r²SCAN run on Cu (Fm-3m), cleavage through a sheet of interstitial H in the (111) plane, 2.01 H per nm² or 1 per 9 primitive cells of the plane, neutral cell, cut between atomic planes 2.06 Å apart finished: change in relaxed ideal work of fracture per H atom (energy at the new surface minus that in the bulk, negative if embrittling) = -0.77 eV, change in relaxed work of separation ΔW_sep/W_sep,0 relative to the pure crystal = -7.9 %